First-principles data

hexagonal Al3LaMg2 [P6/mmm] / PBEsol / ΔHf -0.18 eV/atom
CuGaTe2, atomically thin sheet / PBE+D3 (remark: doubtful) / work function 5.30 eV
tetragonal CuO [P42/mmc] / PBE / density of electronic states g(E) within roughly 0.2 eV on either side of the Fermi level 0.555 states/eV per atom / mean carrier speed at the Fermi energy 2.985 10⁵ m/s
orthorhombic MoS9W2 [Cmmm] / PBE / lattice parameter a 9.115 angstrom / b 15.78 angstrom / c-axis lattice parameter 4.677 angstrom / density 3.713 g/cm^3 / average nearest-neighbor distance 2.343 angstrom / shortest S–X distance (X in the first shell) 2.338 angstrom